DFT results

Formula & Symmetry & Case & Functional & Result & expt. \\
\hline
calcium hafnium silicide (CaHfSi$_2$) & Amm2 & - & LDA & V/N 19 Å³ per atom & - \\
YLuAl2O6 & R3 & - & PBEsol & polycrystalline shear modulus in the Voigt-Reuss-Hill approximation 83.07 GPa; modulus of elasticity (Hill average) 216.8 GPa; C11 332.1 GPa; C12 153.7 GPa; C13 121.6 GPa; C33 241.8 GPa & - \\
YScIn$_2$Al$_2$N$_6$ & Pm & - & r²SCAN & computed E$_g$ 2.0 eV & - \\
zinc-blende aluminum phosphide & - & - & PBE & computed E$_g$ 1.6 eV & band gap 2.45 eV (zincblende, 298 K, indirect) \\
orthorhombic zinc silicon nitride & Pna2$_1$ & (100) facet, 10.5 Å film & PBE & ionization potential 5.5 eV & - \\
YSc2N3 & C2/m & Ca substituting for Y, 1 in 5 & PBEsol & unit-cell edge length a 5.658 Å; lattice parameter b 9.764 Å; unit cell dimension c 3.241 Å; average distance from the impurity site to the 6 nearest atoms 2.389 Å; relative change in volume per atom -0.100 % & - \\
iridium palladium nickel silicide (Ir$_2$PdNiSi$_4$) & Pm & - & LDA & V/N 13 Å³ per atom & - \\
Ti-Cd-Pb compound Ti$_2$CdPb & I4/mmm & neutral Pb vacancy, 32-atom cell, from the pure elements & PBE & E$_f$ 1.6 eV & - \\
Si$_3$Ge$_2$Sn & Imm2 & (010) facet, 8.1 Å film, hydrogen-capped & HSE06@PBE & ionization potential 4.8 eV & - \\
platinum nickel silicide (PtNiSi$_2$) & Pmc2$_1$ & (010) facet, 11.7 Å film & PBE & near-Fermi-level density of states (DOS, window half-width ≈ 0.2 eV) 0.520 states/eV per atom & - \\
Al2BP3 & I-4m2 & (100) surface, 7.2 Å film & PBE+D3 & computed E$_g$ (direct) 1.096 eV & - \\
ZrNi & - & (001) film, about 8 Å thick, with Pt for the outermost Ni & PBEsol & near-Fermi-level density of states (DOS, window half-width ≈ 0.2 eV) 0.896 states/eV per atom & - \\
Fe-Co-Ni compound FeCo$_2$Ni & P4/mmm & (110) facet, 3.5 Å film & vdW-DF-cx & WF 4.8 eV & - \\
ordered W$_{0.5}$Mo$_{0.5}$O$_3$ & Pmn2$_1$ & atomically thin sheet, 3 layers & r2SCAN+rVV10 & directionally averaged hole effective mass (harmonic mean) 1.153 mₑ & - \\
vulcanite (copper monotelluride) & - & atomically thin sheet, 3 layers & PBE+D3(BJ) & mean nearest-neighbour (NN) spacing 2.591 Å; thickness between the outermost atoms 17.63 Å; average interlayer spacing 6.854 Å & - \\
IGZO & R3m & - & PBE0@PBE & computed largest energy gap near the Fermi level 3.838 eV; computed E$_{gap}$ (HOMO-LUMO) 3.838 eV & InGaZnO4 (R-3m): band gap 3.5 eV (single crystal) \\